| Formula | Space group | Theory | Formation energy [eV/atom] |
|---|---|---|---|
| RhPrGe | P4/nmm | DFT (r2SCAN) | -0.92 |